DFT results

Task: estimate the DFT-r2SCAN result for GdAgOSe (P4bm).
Answer: O 2p orbital occupancy per atom 4.8, DOS-weighted average of E − E_VBM over occupied O 2p states -3.24 eV, Se 4p orbital occupancy per atom 4.8 and DOS-weighted average of E − E_VBM over occupied Se 4p states -2.18 eV